With HISS + transition-state theory with a kT/h prefactor, we obtain for a regular O atom near the interface of Al2O3 on cation-terminated In0.5Ga0.5As(001) (1.0 Å into the amorphous Al2O3 from interface 1, the upper cation-terminated (001) face of In0.5Ga0.5As against Al2O3, total charge +1, reaction: H in a bond of the channel → H on the interface's O) (remark: one path at one site in one model; not checked against measurements) a log10 of the ZPE-corrected forward rate constant in s⁻¹ at 125 °C of 7.4, a log10 of the ZPE-corrected forward rate constant in s⁻¹ at 400 °C of 9.9, a log10 k_−1 (k_−1 in s⁻¹, reverse step, ZPE-corrected) at 125 °C of -5.6 and a log10 k_−1 (k_−1 in s⁻¹, reverse step, ZPE-corrected) at 400 °C of 2.2.
Calculations on the band of the antisymmetric Pt-C stretch of CH3 bonded to Pt (one mode per cell) at the reacting site after the step Pt(MeCp)Me3 → Pt(MeCp)Me2* + Me* on clean Ir(111) (cell covering 1.0 square nanometres) with DFT (PBEsol) (remark: not checked against measurements; other bonds also changed, which the equation doesn't show; the product may have lower forms) yield an IR band intensity per simulation cell (electric field along the surface normal) of 0.3 km/mol.